PBE0-D3(BJ)/SMD//B3LYP-D4 run on Si–O bond cleavage in Si(OH)3-OGe(OH)3 (a cluster model of SiGe oxide) by H3PO4 in aqueous solution, 3 additional explicit water molecules, 1 M etchant, associative mechanism (remark: this method missed its lab check; the change with temperature is unreliable) finished: log10 of the Eyring rate constant per bond (s⁻¹) at 80 °C and 1 M etchant = 2.2, log10 of the Eyring rate constant per bond (s⁻¹) at 160 °C and 1 M etchant = 1.8
rev-vdW-DF2 run on single Cl_Sc defect 2.6 Å beneath the Sc-terminated ScSi(010) surface, axes c < a < b, Cl relaxes off the site (remark: run without spin, though it may be magnetic; a whole plane shifted sideways, so it may depend on the slab's size) finished: vertical offset of Cl above the highest atoms of the clean substrate = -3.30 angstrom, off-site relaxation distance of chlorine = 1.37 angstrom, shortest Cl–Sc distance = 2.55 angstrom, shortest Cl–Si distance = 2.59 angstrom, partial charge on Cl from Bader analysis = -0.79 e, maximum atomic displacement d_max in the host = 0.44 angstrom
HSE06 on r2SCAN+rVV10 geometries run on ZrO2 (polar orthorhombic, No. 29) doped with Lu and Ta on 3.12% and 3.12% of the cation sites respectively, unstressed, disorder represented by a single Zr30LuTaO64 quasirandom cell (remark: not checked against measurements) finished: calculated bandgap energy (counting any defect levels) = 5.25 eV
r2SCAN meta-GGA run on amorphous Ga-Zn oxide (Ga:Zn = 1:2), Ga atom (bonded to 4 O; 3.57 Å from the defect) at interstitial H (charge -1; as H on metal; nearest metals Zn at 1.6 Å, Zn at 1.7 Å, Zn at 2.9 Å, Ga at 3.0 Å and Zn at 3.2 Å) (remark: such values missed their lab check; a learned potential made the glass; usually not the lowest form at this charge; the sign means little, as η is near 1) finished: ⁷¹Ga C_Q = 20.7 MHz, EFG tensor asymmetry = 0.96
HSE06 on r2SCAN geometries run on amorphous Ga-Zn-O with Ga:Zn = 1:1, O atom (bonded to 4 Zn; 3.90 Å from the defect) at interstitial H (charge -1; as H on metal; nearest metals Zn at 1.7 Å, Zn at 1.9 Å, Ga at 2.4 Å, Ga at 3.2 Å and Zn at 3.3 Å) (remark: such values missed their lab check; a learned potential made the glass; usually not the lowest form at this charge) finished: C_Q(¹⁷O) = 1.45 MHz
r2SCAN+rVV10 run on acetylacetone (enol) adsorbed on hydroxylated β-Ga2O3(010), with 5.8 terminal OH and 5.8 bridging OH per nm², coverage 0.73 per nm², reacted: split into C5H7O2 (on Ga) and H (on O), 1 O-H bond opened (remark: not checked against measurements; other products may be lower) finished: E_ads for reactive adsorption from the gas phase (negative if exothermic) = -1.26 eV
ωB97X-D3(BJ) run on gaseous NH2I⁺, doublet, cation of: iodoamine finished: Hirshfeld charge of the nitrogen atom = -0.07 e, Hirshfeld (stockholder) charge of each H atom = 0.21 e, Hirshfeld charge of the iodine atom = 0.66 e, Hirshfeld atomic spin population of nitrogen = 0.42, Hirshfeld ρs per H atom = 0.02, Hirshfeld atomic spin population of iodine = 0.54
ωB97M-V//ωB97X-D3(BJ) run on reaction BH2(NCO)⁺(g) → BH(NCO)(g) + H⁺(g) (remark: not checked against measurements) finished: fragmentation energy at 0 K = 7.26 eV
RPBE//rev-vdW-DF2 run on Ru(cyclo[C(CHCH3)CHCHCHCH])(dmpd) adsorbed on Ru(0001), dmpd: 2,4-dimethylpentadienyl (remark: the same calculation in rev-vdW-DF2 missed its lab check) finished: formation energy referenced to solid Ru and gas-phase CH4 and H2 = 16.13 eV
optB88-vdW//rev-vdW-DF2 run on SiN surface species on a CoSi2(111) slab with silicon termination (remark: the same calculation in rev-vdW-DF2 missed its lab check) finished: formation energy (gas-phase references: NH3, SiH4, H2) = 0.13 eV
DD-PBE0 run on H interstitial in amorphous In-Ga-Zn-O (In:Ga:Zn = 4:1:1), 174-atom cell, configuration 2 (remark: a learned potential made the glass; the activation energy is too high, to judge by measurements) finished: minimax barrier for long-range diffusion starting at the lowest-energy site, charge state +1 = 1.27 eV
LC-ωPBE-D3(BJ)/SMD//B3LYP-D4 run on transformation of HF plus GeHF3 into GeF4 plus H2 under aqueous conditions, 1 M undissociated species in pure water, implicit solvent only (remark: checked against only a few measurements; the continuum hydrates HF too weakly) finished: reaction free energy at 25 °C = 16.3 kJ/mol
harmonic transition-state theory on RPBE//rev-vdW-DF2 run on surface reaction AlH3F_ads → AlH2F_ads + H_ads on IrAl(110), Al/Ir termination (remark: a bond is so stretched that an adsorbate may be little more than its pieces; the barrier may be too low, as DFT didn't follow the whole path) finished: log10(k_rev/s⁻¹) at 300 °C, per site at unit coverages = 5.8
harmonic transition-state theory on r2SCAN+rVV10//rev-vdW-DF2 run on the reaction Ir(Me-amd)* + H* → Ir* + HMe-amd* on Ir(111), HMe-amd: N,N'-dimethylacetamidine, Me-amd: N,N'-dimethylacetamidinate (remark: the same calculation in rev-vdW-DF2 missed its lab check on barriers; the saddle is only one stage's, and another may be higher; DFT didn't follow the whole path) finished: log10 of the forward rate constant in s⁻¹ at 200 °C, per site at unit coverages = -3.5, log10 of the forward rate constant in s⁻¹ at 300 °C, per site at unit coverages = -1.0, log10 of the forward rate constant in s⁻¹ at 400 °C, per site at unit coverages = 0.8, log10(k_rev/s⁻¹) at 300 °C, per site at unit coverages = 6.6
r2SCAN-D4//rev-vdW-DF2 run on solid Al(thf)Br3, molecular crystal, space group P21, an ordered model of a disordered crystal (remark: the same calculation in rev-vdW-DF2 missed its lab check on differences between like compounds) finished: ΔE_sub (static, no vibrations) = 95.2 kJ/mol, ΔH_subl at T = 298 K = 91.2 kJ/mol, van der Waals (D4) contribution to the static-lattice sublimation energy = 43.0 kJ/mol
CCSD(T) with measured sublimation enthalpies run on the reaction MoOF4(g) + 19/9 CH3CH(CH3)OH(g) → Mo(s) + 2 CH3C(CH3)O(g) + 1/3 CO2(g) + 4/9 H2O(g) + 4 HF(g) finished: ΔHr at 298 K = 1.09 eV